According to rVV10, SnGeBi₄Te₈ (P2/m, No. 10) has a bulk modulus K of 35 GPa.
According to DFT-PBEsol, Cu2SiS3 (Imm2) has a bulk modulus K of 94 GPa.
According to MACE-MPA-0 (machine-learned potential), ZrFe₂OsB₂ (Cmmm, No. 65) has a bulk modulus K of 243 GPa.
At the MACE-MPA-0 (machine-learned potential) level, SrAu₂In (P6₃/mmc, No. 194) shows a bulk modulus K of 45 GPa.
At the DFT-PBEsol level, Zr₂Ni₂Sb (P4/mbm, No. 127) shows a bulk modulus K of 149 GPa.
At the PET-OMat-S (machine-learned potential) level, Fe5CoPd3Pt (Pmm2) shows a bulk modulus K of 118 GPa.
At the DFT-PBEsol level, half-Heusler HfPtPb (F-43m) shows a bulk modulus K of 140 GPa.
According to DFT-PBEsol, TaMoN₂ (P2, No. 3) has a bulk modulus K of 366 GPa.
At the PET-OMat-S (machine-learned potential) level, MnNi4Ge (C2/m) shows a bulk modulus K of 154 GPa.
At the DFT-PBEsol level, Li₄BaAs₂ (R3̄m, No. 166) shows a bulk modulus K of 38 GPa.
At the PET-OMat-S+D3(BJ) (machine-learned potential) level, Ti₄Pt₄AlInSb₂ (I4̄, No. 82) shows a bulk modulus K of 148 GPa.
At the SevenNet-l3i5 (machine-learned potential) level, Zr₂AgAl₂ (P4/mbm, No. 127) (remark: doubtful: it relaxed to a cell whose proportions differ from the given one's by over 8%) shows a bulk modulus K of 93 GPa.
At the PET-OMAD-S (machine-learned potential) level, Ba₅Se₃STe (Cm, No. 8) shows a bulk modulus K of 37 GPa.
At the SevenNet-0 (machine-learned potential) level, Ca₂Pd₆As₃ (P6̄2m, No. 189) shows a bulk modulus K of 84 GPa.
According to DFT-HSE06, GaSi₂GeC₃N (Pm, No. 6) has a bulk modulus K of 216 GPa.
At the DFT-HSE06 level, Cu₂ZnCdGa₂S₆ (P1, No. 1) shows a bulk modulus K of 72 GPa.